Simulation summary

We ran r2SCAN+rVV10 on tetragonal Hf$_{2}$Si(211) on top of rhombohedral RbSmS$_{2}$(0001) (remark: this method failed a lab check: work of separation) and found that its work of separation is 0.271 J m-2.

When cubic ScAl$_{3}$(111) on top of rhombohedral SrSn$_{2}$As$_{2}$(0001) is calculated with r2SCAN+rVV10, the work of separation is 0.898 J m-2, the shortest interatomic distance across the interface is 2.80 Å and the ΔΦ (ScAl$_{3}$ relative to SrSn$_{2}$As$_{2}$) is 0.637 eV.

When tetragonal TaO$_{2}$(101) on top of hexagonal CaP(10$\bar{1}$0), fit 2 is calculated with r2SCAN+rVV10, the shortest interatomic distance across the interface is 2.26 Å and the interface dipole Δ is 0.735 eV.

When cubic NaF(100) on rhombohedral BaSiF$_{6}$(10$\bar{1}$0) is calculated with r2SCAN+rVV10 with HSE06 band edges, the VBO (NaF − BaSiF$_{6}$) is 1.09 eV and the CBO (NaF − BaSiF$_{6}$) is -0.394 eV.